Calculated properties

Compound, Space group, Theory, States at the Fermi level [per eV per atom]
orthorhombic Zr5CuAl2, "Pbam, No. 55", r²SCAN, 0.87
rhombohedral Fe4Ru8GaSi3, "R-3m, No. 166", r²SCAN, 0.64
BaIrAl2, R-3m, r²SCAN, 0.64
YSc3S4, Cmmm, r²SCAN, 0.50
MgIr2Al2, P4/mbm, r²SCAN, 0.24
hcp Hf, "P63/mmc, No. 194", r²SCAN, 0.62
tetragonal Pd4CuInP, "P4/mmm, No. 123", r²SCAN, 0.29
cubic CuZr4Se8, "F-43m, No. 216", r²SCAN, 0.31